{"compound": "AgZnGaSe3", "space_group": "Cm", "system": "neutral Se-on-Ag antisite, 36-atom cell", "method": "r²SCAN", "average displacement of first-nearest-neighbor atoms away from the defect site [angstrom]": 0.164, "largest displacement of a host atom [angstrom]": 0.445}
{"compound": "Hf₃S₂SeTe₃", "space_group": "P31m", "system": "2D sheet, 1 ML", "method": "r²SCAN+D3(BJ)", "heat of formation [eV atom⁻¹]": -1.28}
{"compound": "AgCu₃", "space_group": "P4/mmm", "system": "(1 1 0) surface plane, d_slab = 5.7 Å", "method": "HSE12", "DOS near E_F (about ±0.2 eV) [states/eV per atom]": 0.257}
{"compound": "YFeF₆", "space_group": "Fm3̄m", "system": "(0 0 1) surface plane, d_slab = 8.2 Å", "method": "HSE", "VBM depth below vacuum [eV]": 10.10}
{"compound": "HfRhGe", "space_group": "P31m", "system": "neutral Ge on the Hf site (GeHf), 27-site supercell", "method": "r²SCAN", "average displacement of first-nearest-neighbor atoms away from the defect site [angstrom]": -0.024, "largest displacement of a host atom [angstrom]": 0.848}
{"compound": "K₂AuAgO₄", "space_group": "Amm2", "method": "vdW-DF3-opt2", "remark": "doubtful", "directionally averaged hole effective mass (harmonic mean) [m₀]": 2.445}
{"compound": "YGeS", "space_group": "P4/nmm", "system": "(1 0 1) surface plane, d_slab = 13.7 Å", "method": "HSE", "DOS near E_F (about ±0.2 eV) [states/eV per atom]": 0.123}
{"compound": "InSeO₃F", "space_group": "P2₁/m", "system": "(0 1 0) surface plane, d_slab = 10.2 Å", "method": "r²SCAN+rVV10", "calculated band gap [eV]": 3.38}
{"compound": "PbRuTeO₆", "space_group": "P312", "system": "(112̄0) surface plane, d_slab = 5.3 Å", "method": "HSE", "VBM depth below vacuum [eV]": 6.55}
{"compound": "ZnTiSiO5", "space_group": "Cc", "system": "Al substituting for Zn, 1 in 4", "method": "HSE", "lattice parameter a [angstrom]": 7.092, "b lattice parameter [angstrom]": 8.070, "c-axis length [angstrom]": 7.195, "⟨d⟩ from the doped site to its 4 NNs [angstrom]": 1.788, "relative variation of the volume per atom [%]": -0.777}
{"compound": "CoAgCu₃", "space_group": "R3m", "system": "neutral Cu-site vacancy (VCu) (next to 3 Ag and 9 Cu), 35-atom supercell, elemental reference states", "method": "r²SCAN", "E_form [eV]": 1.03}
{"compound": "InSiTe3", "system": "neutral In-on-Si antisite in a sheet, 30-atom cell", "method": "r²SCAN", "calculated max. energy gap near E_F [eV]": 1.156, "calculated energy separation between the highest filled and lowest empty states [eV]": 0.000}
{"compound": "Ta₂VMo₃", "space_group": "P4/mmm", "system": "(1 0 1) surface plane, d_slab = 9.0 Å", "method": "DFT-LDA", "remark": "doubtful: it includes the strain energy of another functional's geometry", "E_surf [J m⁻²]": 3.60}
{"compound": "Cu6MnWSe8", "space_group": "P-4m2", "system": "Bi substituting for Se (next to 3 Cu and 1 Mn), 1 in 16", "method": "r²SCAN+rVV10", "net μ_spin per cell [Bohr magnetons]": 5, "max. atomic spin moment m_s [Bohr magnetons]": 3.604}
{"compound": "Ba₂CaBiO₆", "space_group": "R3̄", "system": "neutral Ba-site vacancy (VBa), 30-site supercell", "method": "GGA-PBEsol", "DOS near E_F (about ±0.4 eV) [states/eV per atom]": 0.983}
{"compound": "Ti6O7", "space_group": "C2/m", "system": "Se substituting for O (site 3 of 4), 1 in 14", "method": "HSE", "ΔE_sub [eV]": 5.06}
{"compound": "Ca4BiTe2Br", "space_group": "I4/mmm", "system": "(100) surface, 15.7 Å film", "method": "HSE", "E_surf [J m⁻²]": 0.33}
{"compound": "PtAg5", "system": "(10-10) film, about 13 Å thick ({11-20} on the underlying hexagonal axes), with Hg for the outermost Ag", "method": "GGA-PBEsol", "DOS near E_F (about ±0.2 eV) [states/eV per atom]": 0.297}
{"compound": "Ti₆WAl₅", "space_group": "Cmmm", "system": "(0 1 0) surface plane, d_slab = 18.5 Å", "method": "SevenNet-0 (machine-learned potential)", "E_surf [J m⁻²]": 1.72}
{"compound": "Cu2FeGeSe4", "space_group": "Fmm2", "method": "r²SCAN", "DOS near E_F (about ±0.4 eV) [states/eV per atom]": 0.117, "max. atomic spin moment m_s [Bohr magnetons]": 3.353}
{"compound": "YAu₂Ga₂", "space_group": "P4/nmm", "method": "optB86b-vdW", "DOS near E_F (about ±0.2 eV) [states/eV per atom]": 0.489}
{"compound": "Cd₄ZnSe₂Te₃", "space_group": "R3m", "method": "HSE12", "calculated lowest direct bandgap [eV]": 1.437}
{"compound": "LaY2In", "space_group": "I-4m2", "system": "neutral In vacancy, 36-atom cell, from the pure elements", "method": "r²SCAN", "E_form [eV]": 3.19}
{"compound": "TiPdSi", "space_group": "Pnma", "system": "(1 1 0) surface plane, d_slab = 8.0 Å", "method": "GGA-PBEsol", "E_surf [J m⁻²]": 2.38}
{"compound": "RbIrTe₂", "space_group": "R3̄m", "method": "TASK", "conduction-band effective mass [m₀]": 0.32}
{"compound": "As₂Se₃", "space_group": "C2/m", "system": "Ti-for-As substitution (TiAs) (6-fold site), with 4.17% titanium", "method": "HSE", "calculated max. energy gap near E_F [eV]": 0.957, "lab value": "undoped As2Se3 (amorphous): optical gap 1.76 eV (298 K, Tauc gap)"}
{"compound": "PtPdNi₃", "space_group": "C2/m", "system": "neutral Pt on the Ni site (PtNi) (next to 5 Ni, 5 Pd and 1 Pt), 30-site supercell", "method": "r²SCAN", "DOS near E_F (about ±0.4 eV) [states/eV per atom]": 0.986, "near-E_F spin polarization [%]": -62.26, "net μ_spin per cell [Bohr magnetons]": 18.16, "max. atomic spin moment m_s [Bohr magnetons]": 0.990}
{"compound": "UCuAs₂", "space_group": "P4/nmm", "system": "Ni-for-Cu substitution (NiCu), substituted fraction x = 1/8", "method": "BEEF-vdW", "remark": "doubtful: it includes the strain energy of another functional's geometry", "ΔE_sub [eV]": -0.58}
{"compound": "Zn₂SnSiAs₄", "space_group": "I4̄2m", "method": "PET-OMat-S (machine-learned potential)", "bulk modulus B_0 [GPa]": 59}
{"compound": "ordered HfTe₁.₅Se₁.₅", "space_group": "Pm", "method": "rVV10", "bulk modulus B_0 [GPa]": 37}
{"compound": "CsZnAs", "space_group": "P-6m2", "system": "neutral Cs vacancy, 36-atom cell, from the pure elements", "method": "r²SCAN+rVV10", "remark": "doubtful", "E_form [eV]": 2.01}
{"compound": "HfNiGe", "space_group": "Pnma", "system": "(0 1 0) surface plane, d_slab = 7.7 Å", "method": "GGA-PBEsol", "DOS near E_F (about ±0.2 eV) [states/eV per atom]": 0.834}